DFT results

Crystal & Symmetry & Method & Remark & B/G & Longitudinal sound velocity [km s⁻¹] & Transverse elastic wave velocity vt [km s⁻¹] & Debye-averaged speed of sound [km s⁻¹] & Debye temperature TD [K] & Lower limit of lattice thermal conductivity [W m⁻¹ K⁻¹] \\
\hline
orthorhombic TaNi2B4 & Immm & r2SCAN & metallic, and in good metals electrons carry most of the heat & 1.97 & 7.11 & 3.92 & 4.36 & 635 & 2.0 \\